Calculated properties

monoclinic Ti₄NbIr [C2/m] by r²SCAN => Ti 3d PDOS at EF (states/eV/Ti atom) 1.10, Nb 4d PDOS at EF (states/eV/Nb atom) 0.74, Ir 5d PDOS at EF (states/eV/Ir atom) 0.19
tetragonal BaAgInSn₂ [I4mm] by r²SCAN => Ba 5d PDOS at EF (states/eV/Ba atom) 0.28, Ag 4d PDOS at EF (states/eV/Ag atom) 0.060, In 5s PDOS at EF (states/eV/In atom) 0.045, In 5p PDOS at EF (states/eV/In atom) 0.28, Sn 5s PDOS at EF (states/eV/Sn atom) 0.066, Sn 5p PDOS at EF (states/eV/Sn atom) 0.47
tetragonal TaNi₅Zn₄ [P4/mmm] by r²SCAN => Ta 5d PDOS at EF (states/eV/Ta atom) 0.85, Ni 3d PDOS at EF (states/eV/Ni atom) 0.44, Zn 3d PDOS at EF (states/eV/Zn atom) 0.009
orthorhombic Sr₂AgSi₃ [Fmmm] by r²SCAN => Sr 4d PDOS at EF (states/eV/Sr atom) 0.14, Ag 4d PDOS at EF (states/eV/Ag atom) 0.010, Si 3p PDOS at EF (states/eV/Si atom) 0.11